Simulation summary

Task: estimate the rVV10 result for NbWO4 (Pm) (remark: doubtful: the cell and its end members may not have kept one structure).
Answer: E_mix (ref. NbO2 and WO2, both R3m) -6.139 meV per atom